DFT results

1. trisilylamine adsorbed on amorphous HfO2 with 6.7 OH per nm², adsorbed without dissociation, 0.84/nm²: r²SCAN+rVV10 (remark: one small patch, and a learned potential made the glass) shortest bond from adsorbate H to surface Hf 2.44 Å, largest change in Si-N bond length on adsorption -0.011 Å